Computed values

Si(111), with one F on each top Si atom, etch step (*Si)3Si• + HBr(g) → (*Si)3SiBr + H(g) (the dangling bond taking Br from HBr), 1.15 nm² cell by transition-state theory on r2SCAN+rVV10 (remark: this method missed its lab check on barriers; semilocal DFT tends to lower or remove radicals' barriers) → lg(r/s⁻¹) per free surface site at 25 °C, starting from the gas at a pressure of 1 Torr 0.2, lg(r/s⁻¹) per free surface site at 250 °C, starting from the gas at a pressure of 1 Torr 1.9, lg(r/s⁻¹) per free surface site at 600 °C, starting from the gas at a pressure of 1 Torr 3.0, common logarithm of the elementary-step rate constant in s⁻¹ at 25 °C, referenced to the adsorbed state 5.6, common logarithm of the elementary-step rate constant in s⁻¹ at 250 °C, referenced to the adsorbed state 8.9, common logarithm of the elementary-step rate constant in s⁻¹ at 600 °C, referenced to the adsorbed state 10.7
low-cristobalite SiO2(101) carrying 4.9 single silanol (≡Si–OH) sites per nm², etch step (*O)3Si(OCH3) + HCl(g) → (*O)3SiCl + CH3OH(g) (HCl replacing OCH3), 1.63 nm² cell by transition-state theory on HSE06-D3(BJ)//r2SCAN+rVV10 with a CCSD(T) cluster correction (remark: r2SCAN+rVV10 missed its lab check on barriers) → log10 of the rate of passage through the TS in s⁻¹ per free site from the gas-phase reactant at 1 Torr and 25 °C -16.0, log10 of the rate of passage through the TS in s⁻¹ per free site from the gas-phase reactant at 1 Torr and 250 °C -8.4, log10 of the rate of passage through the TS in s⁻¹ per free site from the gas-phase reactant at 1 Torr and 600 °C -4.3, decadic logarithm of the barrier-crossing rate constant in s⁻¹ from the adsorbed state at 25 °C -11.6, decadic logarithm of the barrier-crossing rate constant in s⁻¹ from the adsorbed state at 250 °C -1.4, decadic logarithm of the barrier-crossing rate constant in s⁻¹ from the adsorbed state at 600 °C 3.9